Computed values

compound; case; method; remark; result
Cl diffusion along the Σ9 (221)[1-10] symmetric tilt grain boundary in fcc Rh; -; PBEsol; the same calculation in r2SCAN missed its lab check; "E(substitutional Cl) − E(most stable Cl state there) 0.00 eV; energy of substitutional Cl paired with an Rh-site vacancy, relative to the lowest-energy Cl state there 0.60 eV; ΔE_int for Cl (interstitial or interstitialcy, relative to the most stable Cl state there) 0.52 eV"
chlorine diffusion along the coincidence-site-lattice interface between iridium (111) and titanium-terminated TiN(111); commensurate 16:13 interface supercell, rotated 13.9°, TiN strained 0.8%/0.8%; PBEsol; "the same calculation in r2SCAN missed its lab check; an idealized interface"; "E(substitutional Cl) − E(most stable Cl state there) 0.47 eV; energy of substitutional Cl paired with an Ir-site vacancy, relative to the lowest-energy Cl state there 0.00 eV; ΔE_int for Cl (interstitial or interstitialcy, relative to the most stable Cl state there) 1.99 eV"
interphase-boundary diffusion of Cl along the coincidence-matched Mo(110)/Ru(0001) interface; domain matching at 15:16 surface unit cells, 24.7° twist, Ru carrying strains of 3% and 0.9%; RPBE; "the same calculation in r2SCAN missed its lab check; an idealized interface"; "E(substitutional Cl) − E(most stable Cl state there) 0.00 eV; energy of substitutional Cl paired with an Mo-site vacancy, relative to the lowest-energy Cl state there 1.09 eV; ΔE_int for Cl (interstitial or interstitialcy, relative to the most stable Cl state there) 1.80 eV"
Cl diffusion along the coincidence interface of Mo(001) with TiN(001); commensurate 8:9 interface supercell, rotated 45°, TiN strained -0.7%/-0.7%; r2SCAN; "this method missed its lab check; an idealized interface"; "E(substitutional Cl) − E(most stable Cl state there) 0.00 eV; energy of substitutional Cl paired with an Mo-site vacancy, relative to the lowest-energy Cl state there 0.38 eV; ΔE_int for Cl (interstitial or interstitialcy, relative to the most stable Cl state there) 1.30 eV"